| Compound | System | Method | Remark | Result |
|---|---|---|---|---|
| gas-phase reaction Ru(C2H5)Cp(CO)2 + Si(OH)(OSiH3)3 → RuCp(OH)(CO)2 + Si(OSiH3)3(CH2CH3) | second reactant: a molecular model of a lone silanol; surface modeled: silica | ωB97X-D3(BJ) | - | Ru-O distance (new bond in the first product) 2.03 Å; Ru-O Mayer bond order (new bond in the first product) 0.85; Hirshfeld charge on the Ru in the first product 0.38 e; Si-C distance (new bond in the second product) 1.84 Å; Si-C Mayer bond order (new bond in the second product) 1.16; Hirshfeld charge on the Si at the reaction site in the second product 0.56 e |
| gaseous RuO2F⁻ | singlet, anion of: fluorodioxoruthenium | ωB97X-D3(BJ) | - | Ru-O distance (center to ligand) 1.672 Å; Ru-F distance 1.951 Å; smallest F-Ru-O angle 112 degrees; largest F-Ru-O angle 113 degrees; O-Ru-O angle 135 degrees |
| gas-phase reaction RuO4 + HOSiH2OSiH2OH → RuO3(OSiH2OSiH2OH)(OH) | second reactant: a molecular model of a pair of neighbouring silanols; surface modeled: silica | ωB97X-V | the new group bends back onto the metal, which a surface may not allow; a species has a lower, rearranged form | Ru-O distance (new bond in the product) 1.98 Å; Ru-O Mayer bond order (new bond in the product) 0.69; H-O distance (shorter new bond in the product) 0.96 Å; H-O Mayer bond order (shorter new bond in the product) 0.92; H-O distance (longer new bond in the product) 0.97 Å; H-O Mayer bond order (longer new bond in the product) 0.93 |
| product complex of the gas-phase ligand exchange Ru(acac)2(CO)2 + SiH2Cl2 → Ru(acac)Cl(CO)2 + SiH2ClOC(CH3)(CHC(CH3)(O)) | singlet; acac: acetylacetonate | ωB97X-D3(BJ) | - | Ru-O distance (bond that the reaction breaks) 3.82 Å; Ru-O Mayer bond order (bond that the reaction breaks) 0.00; Si-Cl distance (bond that the reaction breaks) 3.34 Å; Si-Cl Mayer bond order (bond that the reaction breaks) 0.07; Ru-Cl distance (bond that the reaction forms) 2.38 Å; Ru-Cl Mayer bond order (bond that the reaction forms) 0.83 |